Computed values

* YWN₃ in #161: HSE06 hybrid DFT calculated minimum vertical gap between the valence and conduction bands 2.60 eV
* Cs2HgS in Fm-3m: HSE06 hybrid DFT calculated minimum vertical gap between the valence and conduction bands 2.69 eV, calculated band gap with SOC 2.37 eV
* cubic SrTiO₃ in #221: HSE06 hybrid DFT calculated minimum vertical gap between the valence and conduction bands 3.71 eV, calculated band gap with SOC 3.32 eV; vs measured: smallest direct gap 3.74 eV (photoelectrolysis quantum efficiency), band gap 3.2 eV (cubic perovskite)
* CO₂ in #122: HSE06 hybrid DFT calculated minimum vertical gap between the valence and conduction bands 10.11 eV